With HSE06@PBE, we obtain for SiGeN2O [#4] a calculated electronic band gap of 5.38 eV. Calculations on TiVP2 [#44] with PBE yield a net spin moment of 0.07 μ_B/atom.